Calculated properties

[HISS] Al4 Co1 Ge2 Sc2 (I4/mmm), (100) surface plane, 4.0 Å thin film: work function Φ = 4.0 eV
[DFT (r2SCAN)] C4 Nb2 Ti1 W1 (R3m), (11-20) surface plane, 4.6 Å thin film: work function Φ = 4.1 eV
[HISS] C6 Hf5 Ta1, thin film exposing the (010) face, ~15 Å slab cut parallel to {110} of the cubic parent structure, with B occupying the outermost C sites: work function Φ = 4.2 eV
[DFT (LDA)] In1 N1 Sc2 (P63/mmc), (10-10) surface plane, 5.6 Å thin film: work function Φ = 3.5 eV
[DFT (PBEsol)] Ga1 La3 O1 (P4/mmm), (110) surface plane, 8.0 Å thin film: work function Φ = 2.8 eV
[DFT (PBEsol)] Cu1 Ni1 Sr2 (R3m), (11-20) surface plane, 8.3 Å thin film: work function Φ = 2.8 eV
[DFT (r2SCAN)] Hf2Si, (10-10) film, about 12 Å thick, with Ti for the outermost Hf (remark: doubtful): work function Φ = 3.8 eV
[hybrid DFT (HSE06)] Sn2 Ta1 (Fddd), (010) surface plane, 7.3 Å thin film (remark: doubtful): work function Φ = 4.1 eV
[DFT (r2SCAN)] Al1 Au2 Ba1 Ga1 (I-4m2), (100) surface plane, 8.9 Å thin film: work function Φ = 3.4 eV
[DFT (r2SCAN)] LaPtAs (I41md), (110) surface, 4.5 Å film: work function Φ = 3.4 eV
[MS-B86bl] Am1 P1 (Fm-3m), (001) surface plane, 14.0 Å thin film: work function Φ = 3.4 eV
[DFT (r2SCAN)] S6 Sc5 Y1 (C2/m), (010) surface plane, 11.0 Å thin film: work function Φ = 2.9 eV